Computed values

compound & symmetry & system & theory & min. optical phonon freq. at Γ (imag. as negative) [cm-1] \\
\hline
Ni4GeSi3 & P21/m & - & SevenNet-0 (machine-learned potential) & 79.71 \\
Sn2CuAu & P-3m1 & - & revPBE+D3(BJ) & 90.03 \\
YRbS2 & R-3m & biaxially strained by -2% in the (11-20) plane & PET-OMAD-S (machine-learned potential) & 81.91 \\
Al2PAs & R3m & biaxially strained by +2.25% in the (11-20) plane & PBEsol & 89.22 \\